Computed values

According to HSE06, Zr at the Hf position neighboring H in an interstitial position (Zr(Hf)–H(i)) in monoclinic hafnia (charge 0, spin 1/2, about C1 symmetry, nucleus: Zr with 7 O at 2.14 to 2.25 Å and 1 H at 2.34 Å, part of the defect and with the most spin) (remark: not checked against measurements; this charge is never the stable one) has a quadrupole interaction constant eQV_zz/h for zirconium-91 of 19.1 MHz and an EFG asymmetry (Vxx − Vyy)/Vzz of 0.67. According to ωB97M-V/SMD//B3LYP-D4, the aqueous SiF3-N(CH3)SiH3 + F⁻ reaction (Si–N cleavage, SiCN cluster model) (associative pathway, 3 additional explicit waters, etchant concentration 1 mol/L) (remark: this method missed its lab check; ωB97M-V's Si-N barriers are far below those from measured etch rates) has a Gibbs energy of activation at 25 °C taken as the largest increase from the reactants or any preceding minimum of 36.4 kJ mol⁻¹ and a log10 of the pseudo-first-order Eyring rate constant per bond in s⁻¹ at 25 °C and 1 mol/L etchant of 6.4. According to r²SCAN+rVV10, the reaction O-H* + SiMe4 → O-SiMe3* + CH4 (first ligand exchange) on α-cristobalite SiO2(101) at a hydroxyl coverage of 4.9 nm⁻² (one OH per silanol Si) (periodic cell with a 1.63 nm² cross section) (remark: this method missed its lab check on barriers) has an activation energy from the adsorbed state of 1.80 eV, a barrier height measured from the separated reactants of 1.37 eV, a reverse barrier from the adsorbed products of 3.14 eV and an overall energy barrier including desorption (largest rise from any state to a subsequent one) of 1.80 eV. At the RPBE on r²SCAN geometries level, Bi diffusing by the vacancy mechanism in cubic ruthenium aluminide in Pm-3m, cubic (Ru-site species + V_Ru pair, chemical-potential range cut off by elemental precipitation or spontaneous vacancies, stability against other compounds not imposed) (remark: the same calculation in r2SCAN missed its lab check; may not be converged with the cell's size; an upper bound; diffusion in real samples may be far faster) shows a diffusion activation energy at the equilibrium vacancy concentration under Ru-rich conditions of 3.61 eV and a diffusion activation energy at the equilibrium vacancy concentration under Al-rich conditions of 2.34 eV. At the r²SCAN level, Hf at the Al position neighboring an O vacancy defect (Hf(Al)–Vac(O)) in theta-aluminum oxide (most stable configuration of each charge state) (remark: not checked against measurements) shows a V_rel (q = -1, EF = VBM) of 8.3 Å³, a relaxation volume in charge state -1 with the Fermi level at the conduction band minimum of 1.1 Å³, a linear strain dependence of the formation energy under in-plane biaxial tension on (001), defect charge -1, Fermi level pinned at the valence band edge of -247 meV/% and a first derivative of the defect formation energy with respect to tensile strain, [100] uniaxial stress, q = -1, Fermi level pinned at the top of the valence band of 0 meV/%. At the ωB97M-V/SMD//B3LYP-D4 with 12 explicit outer waters level, the reaction of [TiO(H2O)5]²⁺ with C4H6O5 in water to give [TiO(C4H6O5)(H2O)4]²⁺ and H2O (ligand, in any protonation state: L-malate) (remark: not checked against measurements, and ωB97M-V/SMD's mean absolute error on binding constants is 2.5 log units) shows a decadic logarithm of Keq at 25 °C of -0.4 and a standard Gibbs energy of reaction (ΔrG°) at 25 °C of 2.4 kJ mol⁻¹. At the LAK with a full core hole on r²SCAN geometries level, an O atom (neighbours Ga at 1.89 Å (which has 4 O), Ga at 1.93 Å (5 O), In at 2.25 Å (6 O), Ga at 2.26 Å (5 O)) in amorphous In-Ga-O with In:Ga = 1:5 (sample 6, generated by quenching, no defect introduced, smeared by 1 eV, energy axis anchored to the peak position measured for ZnO) (remark: such values missed their lab check; a learned potential made the glass) shows an O K-edge absorption onset at a cross section of 0.25 Mb of 532.74 eV, a normalized first moment of the O K-edge XAS spectrum over 528–548 eV of 538.55 eV, a photon energy of the 1st of 3 absorption maxima at the oxygen K edge of 534.4 eV, a hν at the 2nd of 3 O K-edge absorption maxima of 537.8 eV and an E_peak (O K-edge absorption, peak 3 of 3) of 540.1 eV. At the rev-vdW-DF2 level, Hf(HI)NI3/HfN(100) with mixed Hf/N termination (remark: this method missed its lab check) shows a ΔE_form (ref. Hf(s), HI(g), NH3(g), H2(g)) of -8.71 eV. At the RPBE ΔSCF on r²SCAN+rVV10 geometries level, an O atom (bonded to C; O-C 1.15 Å; one of 2 alike) of intact adsorbed Mo(CO)6 on bare C54-TiSi2(001) (coverage 0.64 per nm²) (remark: its lab check passed, but had no case like this; the thin slab distorts; the surface is metastable, as it has a lower form; at best metastable, as a reacted form is lower; a charge-transfer final state, so the main line may lie higher) shows an O 1s core-level binding energy (CLBE, Fermi-level reference, aligned to one measured peak) of 532.65 eV. At the transition-state theory on rev-vdW-DF2//r²SCAN+rVV10 level, the reaction GeH3SiH3(g) → GeH2SiH3* + H* (dissociative adsorption) at the two atoms of one dimer (bare Ge and bare Ge) on clean germanium (001) surface with a 2×1 reconstruction (2.56 nm² slab cell) (remark: r2SCAN+rVV10 missed its lab check on barriers) shows a log10 of the number of barrier crossings per second per free site from the gas at 1 Torr, 300 °C of 0.1, a log10 of the number of barrier crossings per second per free site from the gas at 1 Torr, 400 °C of 0.2, a log10 of the number of barrier crossings per second per free site from the gas at 1 Torr, 500 °C of 0.4, a base-10 logarithm of the rate constant (s⁻¹) at 300 °C, with the adsorbed state as the initial state of 7.2, a base-10 logarithm of the rate constant (s⁻¹) at 400 °C, with the adsorbed state as the initial state of 7.9 and a base-10 logarithm of the rate constant (s⁻¹) at 500 °C, with the adsorbed state as the initial state of 8.5. According to rev-vdW-DF2//r²SCAN+rVV10, the reaction P2(g) → P2* (adsorption of a growth species) on clean InP(111)A-2×2 (1.80 nm² cell) (remark: not checked against measurements) has a reaction energy for adsorption (negative if exothermic) of -0.94 eV. At the PW6B95-D3(BJ)//ωB97X-D3(BJ) level, the gas-phase reaction of In(CH3)3 with (CH3)2NNH2 to form In(CH3N(CH3)NH)(CH3)2 by proton transfer and CH4 elimination shows a ΔH_rxn at 298 K of -52.4 kJ mol⁻¹. According to RPBE-D3(0) on r²SCAN+rVV10 geometries, one O atom on free-standing graphene with a four-atom hole (one C and its three neighbours) whose 6 rim atoms each carry one H (remark: r2SCAN+rVV10 missed the one such barrier measured; partly strain, at r2SCAN+rVV10's lattice constant) has an energy at the translocation transition state referenced to the gas-phase atom of -1.98 eV, a through-sheet TS energy relative to ½ O2 of 0.91 eV and an energy relative to an adatom on the pristine sheet, at the transition state for passing through of -0.16 eV. According to LAK on r²SCAN geometries, a Zn atom (bonded to 4 O; 3.84 Å from the defect) at an O vacancy holding two H (charge 0; as two H on metals; the missing O was bonded to 1 In, 1 Ga and 2 Zn; nearest metals In at 2.1 Å, Zn at 2.1 Å, Zn at 2.1 Å, Ga at 2.5 Å and Zn at 3.4 Å) in non-crystalline In–Ga–Zn oxide with [In]:[Ga]:[Zn] = 1:1:2 (remark: such values missed their lab check; a learned potential made the glass) has a ⁶⁷Zn quadrupole coupling constant (C_Q) of 21.4 MHz. At the RPBE ΔSCF on r²SCAN+rVV10 geometries level, a C atom (in a molecule with no bond to the surface; bonded to 3 H and N; C-N 1.45 Å; one of 2 alike) of intact adsorbed Ta(NMe2)5 on bare NiAl (110) substrate (coverage 1.08 × 10¹⁴ cm⁻²) (remark: its lab check passed, but had no case like this; the hole is probably overscreened in this small cell; a charge-transfer final state, so the main line may lie higher) shows a C 1s core-level binding energy (CLBE, Fermi-level reference, aligned to one measured peak) of 286.43 eV. According to PBEsol, an ordered alloy with O on 1 of 8 N sites in AlN in P63mc (wurtzite structure, neutral Al8N7O cell of symmetry P1, in tension along [0001], other stresses relaxed) (remark: not checked against measurements; may be of another magnetic state; the cell distorts with no load, and only one orientation of that was followed; a metastable form, as the cell has a lower one with no load; earlier instabilities weren't tested; the crystal gives way abruptly) has an ideal tensile strength (ITS, first local maximum in true stress) of 27.9 GPa and an engineering tensile strain at peak stress of 10 %. According to r²SCAN+rVV10, anatase TiO2 co-doped with 1 Y and 1 V on Ti sites per 16 formula units (energetically preferred among sampled configurations, mechanically free, P1 structure) (remark: not checked against measurements) has a relative contribution of O orbitals to the VB edge of 0.97, a CBM V fraction of 0.75, a CBM O fraction of 0.15 and a CBM Ti fraction of 0.10. At the r²SCAN level, an O atom (bonded to 1 In, 1 Ga and 1 Zn at 1.78 to 2.10 Å) in amorphous In-Ga-Zn oxide (In:Ga:Zn = 3:1:1) (defect-free, quenched sample 6) (remark: such values missed their lab check; a learned potential made the glass) shows a ¹⁷O quadrupole coupling constant (C_Q) of 4.92 MHz and an electric-field-gradient (EFG) asymmetry η of 0.62. According to rev-vdW-DF2, H2 adsorbed on Ru(0001) precovered with 2.9 CH2CHCH2 per nm² (1.02 nm² cell) (remark: this method missed its lab check on clean surfaces) has a binding energy to the surface (negative if bound) of -0.43 eV. At the DD-PBE0 on HSE06 geometries level, Y on Ge's site in α-quartz GeO2 in P3121 (charge 0, spin 1/2, about C1 symmetry, nucleus: Ge with 4 O at 1.74 Å, 3.69 Å from the atom with the most spin) (remark: a lower, rearranged state exists; the isotropic part lacks core polarization) shows an isotropic ⁷³Ge hyperfine constant of 0.51 MHz and a uniaxial part (A∥ − A_iso)/2 of the Ge-73 hyperfine tensor of -0.05 MHz. According to LAK on r²SCAN geometries, an O vacancy holding one H (charge 0; as H on metal; the missing O was bonded to 1 In, 1 Ga and 1 Zn; nearest metals Zn at 1.7 Å, Ga at 2.0 Å, In at 2.6 Å, Ga at 3.1 Å and Ga at 3.3 Å) in non-crystalline In–Ga–Zn oxide with [In]:[Ga]:[Zn] = 1:2:1 (remark: not checked against measurements; a learned potential made the glass; it may ionize in a larger cell; this form is never the stable one in HSE06) has an rms EPR linewidth ΔB_rms (whole pattern, In, Ga and H hyperfine structure) of 171.8 mT, a square root of the second central moment of the full EPR spectrum due to In, Ga and H hyperfine interactions without the nucleus contributing most of 107.1 mT and a spin PR (fraction of the ~170-atom supercell) of 0.032. According to r²SCAN+rVV10, the reaction B2H6(g) → BH3* + BH3(g) (dissociative adsorption; one BH3 stays on the Ga atom) at the two atoms of one dimer (bare Ge and bare Ga) on otherwise H-terminated Ge(001)-(2×1) (2.56 nm² slab cell) (remark: this method missed its lab check on barriers; the products lie above the transition state; the saddle covers only part of the step) has an activation energy from the adsorbed state of 0.45 eV, an ETS − E(separated reactants) of 0.09 eV and an overall energy barrier including desorption (largest rise from any state to a later one) of 0.99 eV. At the HSE06 level, Ga on Si's site near the interface of Si3N4 on the polar faces of Al0.25Ga0.75N (1.7 Å into the amorphous Si3N4 from interface 1, the metal face, (0001), of Al0.25Ga0.75N against Si3N4, at a site bonded to 4 N) (remark: one site in one model; shallow levels aren't counted) shows a thermodynamically stable charge state for EF at the Al0.25Ga0.75N valence band maximum of 1 e and an equilibrium charge state with EF at the conduction band edge of Al0.25Ga0.75N of -1 e. At the HSE06 level, Li on Ga's site next to P on N's site in wurtzite GaN in P63mc (charge -1, spin 1/2, about C3v symmetry, nucleus: Ga with 3 N at 1.93 to 1.95 Å and 1 P at 2.24 Å, 2.24 Å from the atom with the most spin, mean of 3 alike) (remark: the isotropic part lacks core polarization) shows an isotropic hf interaction constant a of ⁶⁹Ga of -21.6 MHz and an axial hyperfine coupling constant b of ⁶⁹Ga (with A∥ = a + 2b) of 5.18 MHz.